Computed values

Formula & Symmetry & Theory & Volume [Å³/atom] \\
\hline
Sc$_3$Co$_6$ZnIn$_2$ & C2/m & BEEF-vdW & 14.6 \\
Cr4IrRh3 & I4/mmm & HSE06 & 12.5 \\